orthorhombic Y3RhPd2InSn2 (Amm2, no. 38), (010) surface plane, 6.6 Å slab
functional: SOGGA
remark: doubtful: it includes the strain energy of another functional's geometry
surface energy σ: 1.53 J m⁻²

hexagonal Ta2NiAl3 (P6_3/mmc, no. 194), (10-10) surface plane, 8.8 Å slab
functional: DFT-r2SCAN
surface energy σ: 2.37 J m⁻²